{"compound": "α-cristobalite SiO2(101) with single silanols (one OH per surface Si) at 4.9 per nm²", "system": "reaction O-SiHCl2* + H2O → O-SiHCl(OH)* + HCl (co-reactant's ligand exchange; following O-H* + SiHCl3 → O-SiHCl2* + HCl; the grafted Si is bonded to one O of the surface), 1.63 nm² simulation cell", "method": "transition-state theory on HSE06-D3(BJ)//r2SCAN+rVV10", "remark": "r2SCAN+rVV10 missed its lab check on barriers", "lg(r/s⁻¹) per free surface site, gas → TS, 1 Torr, 100 °C": 2.2, "lg(r/s⁻¹) per free surface site, gas → TS, 1 Torr, 200 °C": 2.1, "lg(r/s⁻¹) per free surface site, gas → TS, 1 Torr, 300 °C": 2.0, "lg(r/s⁻¹) per free surface site, gas → TS, 1 Torr, 400 °C": 2.0, "base-10 logarithm of the rate constant (s⁻¹) at 100 °C, with the adsorbed state as the initial state": 5.1, "base-10 logarithm of the rate constant (s⁻¹) at 200 °C, with the adsorbed state as the initial state": 6.6}
{"compound": "formation of Si(OH)3(OC(O)(CH3)) and SiH3(NHSiH3) from Si(OH)3(N(SiH3)2) and CH3COOH in water", "system": "1 M in pure H2O, no dissociation, no explicit solvent waters", "method": "r2SCAN-D4/SMD//B3LYP-D4", "remark": "checked against only a few measurements", "free energy of reaction ΔG_r (T = 25 °C) [kJ/mol]": -18.4}
{"compound": "wurtzite GaN", "space_group": "P63mc", "system": "interstitial Rh, charge +2, spin 1/2, about Cs symmetry, nucleus: Ga with 4 N at 1.82 to 2.07 Å and 1 Rh at 2.29 Å, 2.29 Å from the atom with the most spin", "method": "r2SCAN on HSE06 geometries", "⁶⁹Ga quadrupole coupling constant [MHz]": -66.7, "net unpaired spin inside the atomic Voronoi polyhedron [electrons]": -0.003}
{"compound": "a Si dangling bond (backed by three O) with Sb in place of the Si near the interface of SiO2 on Si0.75Ge0.25(001) strained to Si", "system": "3.6 Å into the amorphous SiO2 from interface 2", "method": "r2SCAN meta-GGA", "remark": "one site in one model; not checked against measurements", "passivation reaction energy (negative if exothermic) exchanging atoms with rhombohedral Sb and Si (Fermi level at mid-gap of Si0.75Ge0.25) [eV]": 1.50}
{"compound": "amorphous phase of In-Ga-Zn-O with 3:1:1 cation stoichiometry", "system": "O atom (bonded to 1 In, 1 Ga and 1 Zn; 2.67 Å from the defect) at an O vacancy (charge +2; the missing O was bonded to 2 In and 2 Zn; nearest metals In at 2.0 Å, In at 2.2 Å, Zn at 2.6 Å, Zn at 2.9 Å and Zn at 3.1 Å)", "method": "r2SCAN meta-GGA", "remark": "not checked against measurements; a learned potential made the glass; includes a lasting rearrangement of the glass; without the cell's charged background, about 0.2 eV higher per unit of positive charge; with the core hole its sign may differ", "O 1s XPS binding energy shift (initial-state approximation) referenced to the mean of all O sites in the defect-free film [eV]": 0.40, "O 1s binding energy shift in the initial-state approximation, relative to the same atom without the defect [eV]": 0.38}
{"compound": "C₃≡Si• centre near the nitrided SiO2/4H-SiC interfaces on the polar faces", "system": "0.7 Å into the 4H-SiC from interface 1, the Si face, (0001), of 4H-SiC against nitrided SiO2, total charge 0, reaction: Si• + NH3 → Si-NH2 + H", "method": "r2SCAN meta-GGA", "remark": "one path at one site in one model; the bonds that change differ from those named; only H's modes are counted; not checked against measurements", "forward-barrier shift from zero-point motion with hydrogen [eV]": -0.226, "change in forward barrier height due to zero-point energy, deuterated [eV]": -0.160, "zero-point contribution to the barrier of the back reaction with hydrogen [eV]": 0.027, "ZPE(transition state) − ZPE(final state) for deuterium [eV]": 0.019, "ZPE(final state) − ZPE(initial state), H isotope [eV]": -0.254, "ZPE correction to ΔE_rxn with D in place of H [eV]": -0.180}
{"compound": "clean InAs(110) surface", "system": "etch step HF(g) → F (on 1 In) + H (on 1 As) (HF splitting its H-F bond, starting over In and As), lateral cell size: 1.57 nm²", "method": "r2SCAN+rVV10", "remark": "charges from the smooth valence density", "total Bader charge of the gas-derived atoms at the transition state [e]": -0.52, "net Bader charge on the atoms originating from the gas, with the products adsorbed [e]": -0.92}
{"compound": "amorphous phase of In-Ga-Zn-O with 2:1:1 cation stoichiometry", "system": "O atom (bonded to 1 In, 1 Ga and 1 Zn; 2.83 Å from the defect) at an O vacancy holding one H (charge -1; as H on metal; the missing O was bonded to 1 In, 1 Ga and 1 Zn; nearest metals Zn at 1.5 Å, Ga at 1.8 Å, In at 2.0 Å, Ga at 2.7 Å and Zn at 3.5 Å)", "method": "LAK on r2SCAN geometries", "remark": "such values missed their lab check; a learned potential made the glass; the structure isn't a minimum in HSE06; it may ionize in a larger cell; metals trap two of the electrons, and in HSE06 such forms are almost never as stable as charge +1", "¹⁷O NMR quadrupolar coupling parameter C_Q [MHz]": 4.01}
{"compound": "diamond cubic elemental silicon", "system": "Au_Si–Te_Si pair, charge +1, spin 1, about C3v symmetry, nucleus: Si with 4 Si at 2.35 to 2.36 Å, 5.92 Å from the atom with the most spin, mean of 6 alike", "method": "DD-PBE0 on HSE06 geometries", "remark": "the ground state is unsure", "net unpaired spin inside the atomic Voronoi polyhedron [electrons]": 0.034}
{"compound": "w-aluminium nitride", "system": "B_Al–Zr_Al pair, charge -1, Cs symmetry, local vibrational mode: the 2nd highest of 2", "method": "r2SCAN meta-GGA", "remark": "may lie within the host's longitudinal optical band", "proportion of the vibrational mode's kinetic energy localised on the boron of the defect": 0.53, "fraction of the mode's kinetic energy on an N atom 1.54 Å from the defect's B (larger fraction of 2 such atoms)": 0.12, "KE(N)/KE(mode) for N at 1.54 Å from defect B (lower ratio of 2 such atoms)": 0.10, "fraction of the mode's kinetic energy on one N atom 1.44 Å from the defect B atom": 0.03, "angle of the mode eigenvector to the crystallographic c axis at the defect's boron atom [deg]": 90}
{"compound": "gaseous Ni(PMe3)", "system": "name: (trimethylphosphine)nickel", "method": "G0W0@ωB97X-D3(BJ)//ωB97X-D3(BJ)", "remark": "not checked against measurements; a ground state's spin is unsure", "IE of occupied level 7, numbered from the top with degenerate levels merged [eV]": 14.1, "IE of occupied level 8, numbered from the top with degenerate levels merged [eV]": 14.8, "IE of occupied level 9, numbered from the top with degenerate levels merged [eV]": 15.3, "IE of occupied level 10, numbered from the top with degenerate levels merged [eV]": 17.7, "IE of occupied level 11, numbered from the top with degenerate levels merged [eV]": 22.4, "IE of occupied level 12, numbered from the top with degenerate levels merged [eV]": 24.2}
{"compound": "a-Mo72Si18O10", "system": "formed by rapid cooling of the melt", "method": "DFT (PBEsol)", "remark": "a learned potential made the glass", "shortest O–O distance [Å]": 2.36, "smallest distance between oxygen and silicon atoms [Å]": 2.14, "smallest distance between oxygen and molybdenum atoms [Å]": 1.98, "shortest Si–Si distance [Å]": 2.42, "smallest distance between silicon and molybdenum atoms [Å]": 2.38, "shortest Mo–Mo distance [Å]": 2.38}
{"compound": "intermediate in the aqueous cleavage of the Si-O bond of Si(OH)3-OTi(OH)3 (a cluster model of a silicate of Ti) by acid hydrolysis with H3O⁺", "system": "3 further explicit waters, etchant at 1 mol/L, associative path; at this point: adduct", "method": "ωB97M-V/SMD//B3LYP-D4", "WBI(Si–O_leaving)": 0.47, "IAO partial charge of the central Si [e]": 1.87, "IAO charge on the leaving O [e]": -0.70}
{"compound": "a-La2Si2O7", "system": "reaction La-O + H2 → La-H + H-O of one molecule with one La-O bond, one typical site with d(La–O) = 2.53 Å, CN(attacked La) = 8 O, CN(leaving O) = 4 La, ∠La–O–La = 93°, 103° and 111° to this bond", "method": "PBE0-D3(BJ) on r2SCAN+rVV10 geometries", "remark": "barely checked against measurements; a learned potential made the glass; other bonds change too; probably about 0.2 eV too low, to judge by coupled cluster on molecules; the search is unsure in glasses with a metal; counted from a lower form of the glass", "energy of the transition state with respect to the separated reactants (free molecule and glass) [eV]": 2.02}
{"compound": "amorphous In-Zn-O with In:Zn = 2:1", "system": "O atom (bonded to 1 In and 3 Zn at 1.97 to 2.11 Å), pristine, quenched model 4", "method": "r2SCAN meta-GGA", "remark": "such values missed their lab check; a learned potential made the glass", "¹⁷O NMR quadrupolar coupling parameter C_Q [MHz]": 2.18, "EFG asymmetry parameter η": 0.71}
{"compound": "monoclinic HfO2(001) on amorphous SiO2", "system": "O atom (bonded to 3 Si at 1.79 to 1.84 Å; 3.9 Å from the defect's centre; 4.8 Å into the amorphous SiO2 from the other interface) at an O vacancy (charge +2; 6.2 Å into the amorphous SiO2 from the interface) in a stack", "method": "HSE06 hybrid DFT", "remark": "one small model of the interface; includes a wider rearrangement of the stack; not converged with the cell's size", "ground-state O partial charge from intrinsic atomic orbitals [e]": -0.84}
{"compound": "gaseous Nb(NEt2)2", "system": "name: bis(diethylamido)niobium", "method": "binary-encounter-Bethe (BEB) theory on G0W0 levels//ωB97X-D3(BJ)", "remark": "not checked against measurements", "Maxwellian electron-impact ionization rate coefficient at T_e = 2 eV [m³/s]": 3.4e-15, "Maxwellian electron-impact ionization rate coefficient at T_e = 3 eV [m³/s]": 1.6e-14, "Maxwellian electron-impact ionization rate coefficient at T_e = 5 eV [m³/s]": 7.1e-14, "Maxwellian electron-impact ionization rate coefficient at T_e = 10 eV [m³/s]": 3e-13}
{"compound": "M-phase (P21/c) ZrO2 (-111) film with 6 layers of metal ions and vacuum on both sides", "system": "with 2 H2O taken up on each face, doped with 2 N for O and 1 O vacancy per 44 Å² cell, dopants in the second cation layer", "method": "r2SCAN+rVV10", "remark": "not checked against measurements", "mean bond-vector displacement upon doping in cation plane 1 from the face nearest the dopants [Å]": 0.16, "mean bond-vector displacement upon doping in cation plane 2 from the face nearest the dopants [Å]": 0.43, "mean bond-vector displacement upon doping in cation plane 3 from the face nearest the dopants [Å]": 0.04, "mean bond-vector displacement upon doping in cation plane 4 from the face nearest the dopants [Å]": 0.02, "mean bond-vector displacement upon doping in cation plane 5 from the face nearest the dopants [Å]": 0.01, "mean bond-vector displacement upon doping in cation plane 6 from the face nearest the dopants [Å]": 0.01}
{"compound": "a-TiSi2O6", "system": "one NH3 molecule, at one cell's bottleneck, in a ring of 1 Ti, 5 Si and 6 O atoms, centred 1.66 Å from the nearest atom of the undisturbed glass, closest contact H to O 1.76 Å", "method": "PBE0-D3(BJ) on r2SCAN+rVV10 geometries", "remark": "not checked against measurements; a learned potential made the glass; one of the path's saddles is unconfirmed, so the barrier may be too low; a lower path may be missing", "permeation barrier (highest point on the lowest-barrier path through the glass, relative to the free gas) [eV]": 0.36, "diffusion activation energy E_D (maximum along the most favourable pathway through the glass, measured from the most stable site) [eV]": 1.26}
{"compound": "diffusion of the pair of substitutional Cu and a vacancy on Ti sites along the Σ13 (510)[001] symmetric tilt grain boundary in rock-salt TiN", "method": "RPBE", "remark": "not checked against measurements", "migration barrier E_m, [001] direction [eV]": 2.56, "migration barrier E_m, [1-50] direction [eV]": 3.44, "lowest-direction migration energy relative to bulk [eV]": -0.05, "migration barrier in the easiest direction minus the bulk's, plus the segregation energy [eV]": -1.43}
{"compound": "clean rutile TiO2(110) surface", "system": "reaction Ti* + CH3SH(g) → Ti(SCH3)* + H* (on O) at a top Ti atom (originally bonded to 5 O), in-plane supercell area: 1.15 nm2", "method": "r2SCAN+rVV10", "remark": "not checked against measurements; sensitive to the slab's thickness", "ΔE_uptake of the ligand [eV]": -1.22}
{"compound": "amorphous Ga-Zn-O with Ga:Zn = 1:5", "system": "O atom (neighbours Zn at 1.88 Å (which has 4 O), Zn at 1.90 Å (4 O), Ga at 1.98 Å (5 O)), quenched structure 6, no defects, broadening of 1 eV, energy axis shifted so the ZnO peak matches experiment", "method": "r2SCAN with a full core hole", "remark": "such values missed their lab check; a learned potential made the glass", "O K-edge absorption onset at a cross section of 0.25 Mb [eV]": 531.66, "O K-edge XAS centroid (528–548 eV) [eV]": 538.62, "oxygen K-edge absorption peak energy (1st of 4 peaks) [eV]": 533.8, "O K-edge XAS peak position (peak 2 of 4) [eV]": 537.5, "O K-edge XAS peak energy E_peak (3rd of 4) [eV]": 544.7, "location of the 4th of 4 maxima in the O K-edge absorption cross-section [eV]": 547.5}
{"compound": "amorphous Ga-Zn-O with Ga:Zn = 1:1", "system": "Zn atom (bonded to 4 O; 3.67 Å from the defect) at interstitial H (charge -1; as a hydroxyl; nearest metals Ga at 2.5 Å, Zn at 2.6 Å, Zn at 2.7 Å, Ga at 2.7 Å and Ga at 3.6 Å)", "method": "LAK on r2SCAN geometries", "remark": "such values missed their lab check; a learned potential made the glass; metals trap two of the electrons; includes a lasting rearrangement of the glass", "⁶⁷Zn NMR quadrupolar coupling parameter C_Q [MHz]": -14.3}
{"compound": "solid Nb2(OiPr)8(OMe)2", "system": "hypothetical molecular crystal built by substitution in the Ta analogue's structure, P-1, 1 f.u. in the primitive cell", "method": "rev-vdW-DF2", "density [g cm⁻³]": 1.327, "lowest zone-center optical phonon frequency [cm-1]": 31}